Crystal  Space group  Case  Method  Remark  Result  expt.
hexagonal Sb₂Te  -  Se at the Te position (SeTe) (3-fold site), 8.33% Se doping  rVV10  doubtful  DOS near E_F (about ±0.4 eV) 0.167 states/eV per atom  -
PtNi₃  P6₃/mmc, no. 194  -  HSE12s  doubtful: the cell isn't fully relaxed  net spin moment 0.8 μB/atom  Ni0.75Pt0.25 (alloy): saturation moment per atom = 0.44 μB
Mg₂Ca₆N  Fm-3m, no. 225  neutral vacancy on the N sublattice (VN), 36-atom cell, chemical potentials of the pure elements  r2SCAN meta-GGA  -  energy of formation 3.1 eV  -
GaRuMg (110)  I4mm, no. 107  t_film = 13.5 Å  r2SCAN meta-GGA  -  surface energy 1.5 J m-2  -
Sr2N2I  P-1  La substituting for Sr, 1 in 12  HSEsol  -  DOS near E_F (about ±0.4 eV) 0.163 states/eV per atom  -
WNbGeSi₃  P4mm, no. 99  -  DFT-LDA  -  DOS near E_F (about ±0.4 eV) 0.259 states/eV per atom  -
NiSeO₃  Pnma, no. 62  -  HSE06 hybrid DFT  not the ground state  calculated E_g 4.2 eV  -
FrSnAs  P63mc  -  PET-MAD-S 1.6+D3(BJ) (machine-learned potential)  -  ΔH_f -0.5 eV per atom  -
Heusler AlCo₂Ta  -  Cu at the Al position (CuAl), substituted fraction x = 1/8  r²SCAN+rVV10  -  energy of substitution 1.9 eV  -
NbTaSc₂O₈  P2, no. 3  -  MACE-MPA-0 (machine-learned potential)  -  ΔH_f -3.3 eV per atom  -
Sc₄As₃Se  Cmmm, no. 65  -  r2SCAN meta-GGA  -  DOS near E_F (about ±0.4 eV) 0.263 states/eV per atom  -
LiNbO3-type ZnTiO3  R3c  Cr substituting for Ti, 1 in 8  vdW-DF2  doubtful: it includes the strain energy of another functional's geometry  energy of substitution 4.1 eV  -